Computed values

- H-covered Si(111), reaction SiH3(g) + H* → SiH4(g) (abstraction by a radical) at a surface Si atom, 1.15 nm² cell: HSE06-D3(BJ)//r²SCAN+rVV10 with a CCSD(T) cluster correction (remark: not checked against measurements) adsorption energy before reaction (negative if bound) -0.16 eV, reaction energy (from the separated reactants to the separated products) -0.56 eV, reaction energy (from the separated reactants to the adsorbed products, before desorption) -0.74 eV, desorption energy of the gaseous product 0.18 eV